First-principles data

bare W(110), reaction Hf(NO3)4 → HfN4O12* (with its ring open) at a full inhibitor layer of (dimethylamino)trimethylsilane (bound by SiMe3(NMe2) → SiC5H14N* + ½ H2; 2.0 per nm²), less one molecule per cell,, 1.48 nm² cell, gas at 10 Pa
functional: transition-state theory on optB88-vdW//r²SCAN+rVV10
remark: not checked against measurements; an upper limit; other bonds change too; with estimated vibrations
base-10 logarithm of the per-site net rate in s⁻¹ at 150 °C, assuming no competing reactions: 4.1
base-10 logarithm of the per-site net rate in s⁻¹ at 250 °C, assuming no competing reactions: 4.0
base-10 logarithm of the per-site net rate in s⁻¹ at 350 °C, assuming no competing reactions: 4.0

non-crystalline SiO$_2$ with 4.1 surface OH groups per square nanometer, reaction O-H* + Ru(EtCp)2 → O-Ru(EtCp)* + EtCpH (Ru(EtCp)2 = bis(ethylcyclopentadienyl)ruthenium) at a full inhibitor layer of 2,2,6,6-tetramethyl-3,5-heptanedione (enol) (bound by Hthd + OH* → C11H19O2* + H2O; 1.4 per nm²), less one molecule per cell,, surface cell area 1.45 nm², p = 10 Pa
functional: transition-state theory on optB88-vdW//r²SCAN+rVV10
remark: not checked against measurements; one patch of a glass that a learned potential made; the product can fall back, so it assumes a further step that takes 1 s; the slab has a lower form; with estimated vibrations
base-10 logarithm of the per-site net rate in s⁻¹ at 150 °C, assuming no competing reactions: -5.7
base-10 logarithm of the per-site net rate in s⁻¹ at 250 °C, assuming no competing reactions: -6.6
base-10 logarithm of the per-site net rate in s⁻¹ at 350 °C, assuming no competing reactions: -7.8